Simulation summary

According to r2SCAN, MgSrBaB$_{2}$S$_{6}$ [Cm] has an average distance d$_{avg}$ from Ba to the 9 nearest atoms of 3.288 Å and an average distance d$_{avg}$ from Sr to the 9 nearest atoms of 3.235 Å. At the rev-vdW-DF2 level, ZrRu3B [Pm-3m] shows a density of states N(E) averaged over approximately E$_{F}$ ± 0.2 eV of 0.529 states/eV per atom.